{"compound": "MgAg2GeO4", "space_group": "I-4", "method": "MACE-MPA-0 (machine-learned potential)", "remark": "without LO-TO splitting", "highest Γ-point phonon frequency [1/cm]": 696}